## gas-phase dissociative ionization e⁻ + Ir(EtCp)(CO) → Ir(EtCp)⁺ + CO + 2 e⁻
PBE0-D3(BJ)//ωB97X-D3(BJ) results
remark: not checked against measurements; a ground state's spin is unsure
Eth (thermochemical, 0 K): 9.37 eV

## polar o-phase (Pca21) HfO₂ (010) film with 8 layers of metal ions and vacuum on both sides, top and bottom surfaces each with 2 adsorbed H₂O per 26 Å² cell, polar direction c
r²SCAN+rVV10 results
remark: not checked against measurements
interlayer separation Δz between cation planes 1 and 2 (plane 1 at the surface, two-face average): 2.300 angstrom
interlayer separation Δz between cation planes 2 and 3 (plane 1 at the surface, two-face average): 2.686 angstrom
interlayer separation Δz between cation planes 3 and 4 (plane 1 at the surface, two-face average): 2.325 angstrom
interlayer separation Δz between cation planes 4 and 5 (plane 1 at the surface, two-face average): 2.687 angstrom

## the aqueous cleavage of the Hf-O bond of Hf(OH)3-OZr(OH)3 (a cluster model of doped or mixed HfO2) by acid hydrolysis with H3O⁺, 3 further explicit waters, etchant at 1 mol/L, hydrolysis
r²SCAN-D4/SMD//B3LYP-D4 results
remark: this method missed its lab check; the metal has fewer neighbors than in many solids, so may react far more easily than its film; the metal may hold too few waters; ωB97M-V's barriers on metals are below measured ones; forms with a further bridge, which can be much lower, were left out
activation free energy at 25 °C (largest rise from the reactants or any earlier minimum): 52.5 kJ/mol
per-bond log10 TST rate (rate in s⁻¹) for 1 M etchant at T = 25 °C: 3.6

## Hf₀.₅Zr₀.₅O₂:(Gd,F) in the polar Pca2₁ phase, 3.12% cation-site Gd and 1.56% anion-site F, zero pressure, one Zr₁₆Hf₁₅GdO₆₃F SQS
r²SCAN results
remark: not checked against measurements
cell parameter a: 5.277 angstrom
lattice constant b: 5.065 angstrom
unit-cell parameter c: 5.094 angstrom

## Mo₃Si (trimolybdenum silicide) (space group Pm3̄n), Mo-on-Si antisite defect
r²SCAN + defect scattering theory results
remark: not checked against measurements
Δρ0/c in the dilute limit: 23.5 μΩ cm per at.%

## Ru(0001) (clean surface), reaction HfCl4 → HfCl3* + Cl* at a full inhibitor layer of HCOOH (bound by HCOOH → CHO2* + ½ H2; 7.6 per nm²), less one molecule per cell,, 1.57 nm² supercell
rev-vdW-DF2//r²SCAN+rVV10 results
remark: not checked against measurements; a lower path may exist; from a constrained structure, not a true saddle; the inhibitors move aside, over an unknown barrier; the top may be a constrained point on the way into the layer
ΔETS (vs. separated reactants): 0.17 eV
change in transition-state energy due to the inhibitor (inhibited − uninhibited, most favorable site on each): 2.49 eV

## water interstitial (H2O or 2 OH) in amorphous In-Ga-Zn oxide of atomic ratio In:Ga:Zn = 4:2:3, at a site beside a void where it rests at charge 0 as two hydroxyls, with O bonded to In at 2.21 Å, In at 2.24 Å, Zn at 2.44 Å, and O bonded to In at 2.17 Å, In at 2.21 Å, Fermi level at the conduction band minimum, against water vapour
HISS results
remark: a learned potential made the glass; not checked against measurements, and a related check on crystals missed; without dispersion; one site in one model
defect formation energy, q = 0: -1.04 eV

## gaseous Si(CF3), name: (trifluoromethyl)silicon
ωB97M-V without VV10//ωB97X-D3(BJ) results
remark: not checked against measurements
electronic contribution to the mean static polarizability: 7.31 Å^3

## HfSiO4 (space group I41/amd), B on O's site
r²SCAN results
minimum B–O interatomic distance in charge state +5: 1.47 angstrom
magnitude of the B displacement from its lattice site for defect charge +5: 1.85 angstrom
minimum B–O interatomic distance in charge state +3: 1.48 angstrom
magnitude of the B displacement from its lattice site for defect charge +3: 1.84 angstrom
minimum B–O interatomic distance in charge state +2: 1.50 angstrom
magnitude of the B displacement from its lattice site for defect charge +2: 1.46 angstrom

## Si(OSiH₃)(OH)₂–CH₃ + H₃O⁺(aq) (Si–C acid hydrolysis, low-k OSG cluster model), dissociative reaction path, 1 M etchant, 3 added explicit waters
ωB97M-V/SMD//B3LYP-D4 results
remark: this method missed its lab check; no saddle was found, so a constrained structure stands in for it; probably too high, as the hydronium must stay beside the bond
electronic energy of the second transition state relative to the separated reactants (Si-O forms and H transfer): 112.5 kJ/mol

## wz-GaN with a cation-site Sb concentration of 16.7%, σ = 0, monodomain, single SQS configuration, Ga₄₀Sb₈N₄₈
HSE06 results
remark: not checked against measurements
piezoelectric tensor component e33: 0.23 C m⁻²
piezoelectric tensor component e31: -0.05 C m⁻²
piezoelectric tensor component e15: -0.24 C m⁻²
effective e31 of a clamped film: -0.12 C m⁻²

## non-crystalline InGaZnO₄ formed by cooling at 270 kelvin per picosecond, O atom (bonded to 1 In and 2 Zn; 3.69 Å from the defect) at an O vacancy holding two H (charge +2; as one H on metal and a hydroxyl; the missing O was bonded to 3 Zn; nearest metals Zn at 1.8 Å, Zn at 2.2 Å, Zn at 2.5 Å, Zn at 3.2 Å and In at 3.7 Å)
HSE06 on r²SCAN geometries results
remark: such values missed their lab check; a learned potential made the glass
C_Q (e²qQ/h) of ¹⁷O: 4.78 MHz

## Ba₂Pd (space group Pnma), after r2SCAN structural relaxation, unit cell with b < a < c
HSE06 results
ballistic conductance per unit area across the (001) plane: 0.150 ×10¹⁵ S/m²
ballistic conductance per unit area across the (100) plane: 0.226 ×10¹⁵ S/m²
ballistic conductance per unit area across the (010) plane: 0.213 ×10¹⁵ S/m²
ballistic conductance per unit area across the (110) plane: 0.235 ×10¹⁵ S/m²
ballistic conductance per unit area across the (101) plane: 0.216 ×10¹⁵ S/m²
ballistic conductance per unit area across the (011) plane: 0.200 ×10¹⁵ S/m²

## free-standing rutile (P42/mnm) GeO₂(101) slab with 6 cation layers, 2×1 slab, coverage of 1 H₂O per 46 Å² on each face
LDA on r²SCAN+rVV10 geometries results
remark: the same calculation in r2SCAN+rVV10 missed its lab check
γ_surf (mean of both faces, relative to the crystal and free H2O at 0 K): 1.3 J/m²
ΔE per adsorbed H₂O with respect to the clean film (negative when adsorption is favored): -2.004 eV

## amorphous SiO₂ bearing 4.1 OH groups per square nanometer, surface O atom (bonded to H and Si, and to Al of the adsorbate; donating an H bond to O; 0.1 Å below the adsorbate-free surface's top heavy atom) beside intact adsorbed AlMe3, areal coverage of 0.69 per square nanometer
r²SCAN ΔSCF on r²SCAN+rVV10 geometries results
remark: its lab check passed, but had no case like this; one small patch, and a learned potential made the glass; the surface is metastable, as it has a lower form; at best metastable, as a reacted form is lower
O 1s XPS binding energy referred to the vacuum level of the surface before adsorption and calibrated to a single measured peak: 538.74 eV
ΔEB(O 1s) relative to the substrate line: 0.54 eV
O 1s core-level shift excluding final-state screening, relative to the same line of the substrate: 0.33 eV
final-state component of the O 1s CLS (referenced to the substrate line): 0.21 eV

## aqueous conversion of [In(C2H5O7P2)(OH)(H2O)3]⁻ (octahedral, singlet, ligand bound by 2 phosphoryl O, protonated at alcohol O and phosphoryl O) to [In(C2H6O7P2)(OH)2(H2O)3]⁻ (pentagonal bipyramidal, singlet, ligand bound by 2 phosphoryl O, protonated at alcohol O and phosphoryl O ×2), balanced by liquid water; ligand, in any protonation state: 1-hydroxyethane-1,1-diphosphonate
r²SCAN-D4/SMD//B3LYP-D4 with no outer waters results
remark: not checked against measurements
standard Gibbs energy change at 25 °C: 30.0 kJ/mol

## vapor-phase conversion of Ru(CO)₄ into RuH₂(CO)₄ via H₂ oxidative addition
ωB97X-D3(BJ) results
S(products) − S(reactants) at 298 K and 1 bar: -127.2 J/(mol K)
change in zero-point energy on reaction: 17.3 kJ/mol

## cyclo[CCHCHCHCH]* → CHCHCHCCH* on Si-terminated NiSi₂(111)
harmonic transition-state theory on optB88-vdW//rev-vdW-DF2 results
remark: the same calculation in rev-vdW-DF2 missed its lab check on barriers
log10(k1/s⁻¹), forward step, T = 200 °C: -6.1
log10(k1/s⁻¹), forward step, T = 300 °C: -2.7
log10(k1/s⁻¹), forward step, T = 400 °C: -0.3
log10(k_−1/s⁻¹), reverse step, T = 300 °C: 3.2

## gaseous W(NtBu), name: (tert-butylimido)tungsten
ωB97M-V//ωB97X-D3(BJ) results
remark: not checked against measurements
vertical ionization potential: 6.76 eV
adiabatic ionisation energy: 6.73 eV
vertical electron affinity: 0.42 eV
AEA: 0.58 eV
negative-ion vertical detachment energy: 0.86 eV

## silicon-I, defect pair of a substitutional Zn impurity and the H interstitial, charge 0, spin 1/2, about C1 symmetry, nucleus: Si with 4 Si at 2.36 to 2.37 Å, 3.76 Å from the atom with the most spin
r²SCAN on HSE06 geometries results
remark: probably depends on the cell's size
Voronoi spin population of the atom: 0.027 electrons

## bare Mo(110), reaction InMe3 → InMe2* + Me* (InMe3 = trimethylindium) at a full inhibitor layer of aniline (bound by aniline → C6H6N* + ½ H2; 2.6 per nm²), 1.54 nm² cell
r²SCAN+rVV10 results
remark: not checked against measurements; an unconfirmed saddle
ΔETS (vs. separated reactants): 1.06 eV
Ea from the adsorbed state: 1.87 eV

## gas-phase dissociation SiMe2Cl⁺ → SiMeCl + CH3⁺
ωB97M-V//ωB97X-D3(BJ) results
remark: not checked against measurements
ΔE of dissociation at 0 K: 5.45 eV

## Σ19 (532)[-111] symmetric tilt grain boundary in L12 Al3Sc
r²SCAN results
remark: not checked against measurements
work of separation (W_sep): 2.08 J/m²

## YF₃ (010) surface, ligand transfer F* + Hhfac → hfac* + HF, which hands hfac to a top Y atom (originally bonded to 8 F), 1.66 nm² surface cell
transition-state theory on RPBE//r²SCAN+rVV10 results
remark: r2SCAN+rVV10 missed its lab check on barriers; the products lie above the transition state
log10 of the reaction rate per free site (s⁻¹) from the gas at 1 Torr and 150 °C: -13.3
log10 of the reaction rate per free site (s⁻¹) from the gas at 1 Torr and 250 °C: -10.8
log10 of the reaction rate per free site (s⁻¹) from the gas at 1 Torr and 350 °C: -9.1